Computed values

With B3LYP-D4/C-PCM with no outer waters, we obtain for [Pt(C2H3N3)(OH)(H2O)2]⁺ in aqueous solution (square planar, singlet, ligand bound by 1 ring N, protonated at ring N; ligand, in any protonation state: 1,2,4-triazole) a Pt–N_ring bond distance of 1.990 Å, a length of the Pt–O(H) bond of 1.977 Å, a shortest platinum–water bond length of 2.086 Å and a longest Pt–O(aqua) distance of 2.109 Å.
With B3LYP-D4/C-PCM with no outer waters, we obtain for [Pt(C6H5N3)(OH)(H2O)2]⁺ in aqueous solution (square planar, singlet, ligand bound by 1 ring N, protonated at ring N; ligand, in any protonation state: benzotriazole) a Pt–N_ring bond distance of 1.982 Å, a length of the Pt–O(H) bond of 1.977 Å, a shortest platinum–water bond length of 2.087 Å and a longest Pt–O(aqua) distance of 2.106 Å.